Simulation summary

| Compound | Space group | System | Theory | Remark | Result |
|---|---|---|---|---|---|
| HfBaP2 | C2/m, no. 12 | - | r²SCAN | - | volume 24.6 Å³ per atom |
| Heusler AlCo2Nb | - | applied [001]–[110] shear of +1.5% | GGA-PBEsol | without LO-TO splitting | highest zone-center phonon 330 cm⁻¹ |
| RhAgRb2F6 | Fm-3m, no. 225 | - | r²SCAN | - | lowest optical phonon at the zone centre (negative if imaginary) 23.34 cm⁻¹; mean electronic relative permittivity 3.147; long-wavelength refractive index (mean over directions) 1.774; birefringence (extraordinary less ordinary index) 0.000 |
| AlIn2PSb2 | Cm, no. 8 | at 2 GPa | GGA-PBEsol | - | calculated band gap 0.41 eV |